Simulation summary

Task: estimate the r²SCAN on HSE06 geometries result for a defect pair of substitutional Al on the Ga site and a vacancy on the Ga sublattice in β-Ga₂O₃ (C2/m) (charge -1, spin 1, on the Ga site with 4 O at a mean 1.84 Å and the Ga site with 4 O at a mean 1.84 Å, about C2h symmetry, nucleus: Ga with 4 O at 1.82 to 1.86 Å, 4.28 Å from the atom with the most spin, mean of 2 alike).
Answer: ⁶⁹Ga nuclear quadrupole coupling eQV_zz/h 15.3 MHz and Voronoi spin population of the atom 0.000 electrons

Q: What does HSE06 hybrid DFT give for a defect pair of substitutional F on the N site and a vacancy on the Ga sublattice in wurtzite GaN (P6₃mc) (charge 0, spin 1/2, about C1 symmetry, nucleus: Ga with 4 N at 1.92 to 1.96 Å, 1.92 Å from the atom with the most spin)?
A: The ⁶⁹Ga nuclear quadrupole coupling eQV_zz/h is 14.1 MHz, the quadrupolar asymmetry parameter η_Q is 0.20, the Voronoi spin population of the atom is -0.005 electrons, the N_s↑ − N_s↓ in the atom's PAW sphere is -0.006 electrons, the N_p↑ − N_p↓ in the atom's PAW sphere is -0.012 electrons and the N_d↑ − N_d↓ in the atom's PAW sphere is 0.009 electrons.

Task: estimate the r²SCAN on HSE06 geometries result for a defect pair of substitutional Li on the Zn site and substitutional N on the O site in InGaZnO₄ (P2/m) (Ga and Zn ordered in rows, charge +1, spin 1/2, on the O site with 2 Ga and 2 Zn at a mean 2.03 Å, about C1 symmetry, nucleus: Ga with 4 O at 1.87 to 2.06 Å and 1 N at 2.10 Å, 2.1 Å from the atom with the most spin) (remark: this charge is never the stable one).
Answer: ⁶⁹Ga nuclear quadrupole coupling eQV_zz/h 18.5 MHz and Voronoi spin population of the atom 0.010 electrons